Calculated properties

Within LDA, ordered HfGe₀.₅Si₁.₅ (C2, No. 5) is found to have a formation energy from the elements of -0.58 eV atom⁻¹.
Within RPBE, Pb₂BiTaO₆ (P4/mmm, No. 123) is found to have a formation energy from the elements of -1.37 eV atom⁻¹.
Within vdW-DF2, ZrGe₂SiO₈ (C2/m, No. 12) (remark: doubtful: it includes the strain energy of another functional's geometry) is found to have a formation energy from the elements of -2.20 eV atom⁻¹.
K₅NBr₂ (P4/mmm, No. 123) was studied in PBEsol (remark: doubtful: it includes the strain energy of another functional's geometry), where its formation energy from the elements equals -0.63 eV atom⁻¹.
Ca₂SnTeO₆ (C2/m, No. 12) was studied in PBEsol (remark: doubtful: it includes the strain energy of another functional's geometry), where its formation energy from the elements equals -1.97 eV atom⁻¹.
Within revTPSS, ordered Sn₀.₁₈₇₅Si₀.₃₁₂₅Ge₀.₅ (Cm, No. 8) (ordered Cm structure with 46% unlike-atom pairs) (remark: doubtful: it includes the strain energy of another functional's geometry) is found to have a formation energy from the elements of 0.08 eV atom⁻¹.
Within revTPSS, Ca₂ZrTiO₆ (R3m, No. 160) (remark: doubtful: it includes the strain energy of another functional's geometry) is found to have a formation energy from the elements of -3.15 eV atom⁻¹.
Within LDA, Ta₄NBr (P4mm, No. 99) (remark: doubtful: it includes the strain energy of another functional's geometry) is found to have a formation energy from the elements of -0.46 eV atom⁻¹.
CoNiCu₂ (P4mm, No. 99) was studied in SCAN (remark: doubtful: it includes the strain energy of another functional's geometry), where its formation energy from the elements equals 0.05 eV atom⁻¹.
RuCo (Cmmm, No. 65) was studied in PBE, where its formation energy from the elements equals 0.38 eV atom⁻¹.
InCuAu2Sn2 (Immm) was studied in PBEsol, where its formation energy from the elements equals -0.10 eV atom⁻¹.
InPbS (R3̄m, No. 166) was studied in LDA, where its formation energy from the elements equals -0.25 eV atom⁻¹.
anatase HfO2 (I41/amd) was studied in PBEsol, where its formation energy from the elements equals -3.65 eV atom⁻¹. Measurements on HfO2 (phase not stated) find a formation enthalpy of -1113.7 kJ/mol.
Within MACE-MPA-0+D3(BJ) (machine-learned potential), Sc₂InAl₂N₅ (R3m, No. 160) is found to have a formation energy from the elements of -1.28 eV atom⁻¹.
GeZnTe₂ (R3̄m, No. 166) was studied in WC (remark: doubtful: it includes the strain energy of another functional's geometry), where its formation energy from the elements equals -0.12 eV atom⁻¹.
LiAgF2 (I-42d) was studied in PBE+D3(BJ) (remark: doubtful: it includes the strain energy of another functional's geometry), where its formation energy from the elements equals -1.92 eV atom⁻¹.